First-principles data

## monoclinic ZrO2 (P21/c, monoclinic), complex of substitutional hafnium on the zirconium site and substitutional germanium on the zirconium site (HfZr–GeZr), charge +1, spin 1/2, about C1 symmetry, nucleus: Zr with 7 O at 2.03 to 2.22 Å, 2.22 Å from the atom with the most spin
HSE results
remark: the isotropic part is numerically unsure by about 3 MHz; the isotropic part lacks core polarization
principal ⁹¹Zr hyperfine value (smallest in size): 8.09 MHz
principal ⁹¹Zr hyperfine value (middle in size): 9.24 MHz
principal ⁹¹Zr hyperfine value (largest in size): 10.2 MHz

## HfZrO4 (Pc, monoclinic), substitutional tungsten on the hafnium site (WHf), polar orthorhombic phase, Hf and Zr in alternate (001) planes, charge -2, spin 1, about C1 symmetry, nucleus: Zr with 7 O at 2.06 to 2.33 Å and 1 W at 2.87 Å, 2.87 Å from the atom with the most spin
HSE results
remark: hardly checked against measurements for such a metal; this charge is never the stable one; the isotropic part is numerically unsure by about 3 MHz; the isotropic part lacks core polarization
principal ⁹¹Zr hyperfine value (smallest in size): -0.66 MHz
principal ⁹¹Zr hyperfine value (middle in size): -2.48 MHz
principal ⁹¹Zr hyperfine value (largest in size): 4.41 MHz

## alpha-quartz SiO2, complex of substitutional zirconium on the silicon site and substitutional zirconium on the silicon site (ZrSi–ZrSi), charge -1, spin 1/2, about C1 symmetry, nucleus: Zr with 4 O at 1.93 to 1.97 Å, part of the defect, 3.06 Å from the atom with the most spin
HSE results
remark: hardly checked against measurements for such a metal; a lower, rearranged state exists; much of the isotropic part may be the PAW potential's error; the isotropic part is numerically unsure by about 3 MHz; the orbital term is left out, and may be large; the isotropic part lacks core polarization
principal ⁹¹Zr hyperfine value (smallest in size): -65.6 MHz
principal ⁹¹Zr hyperfine value (middle in size): -75.8 MHz
principal ⁹¹Zr hyperfine value (largest in size): -116 MHz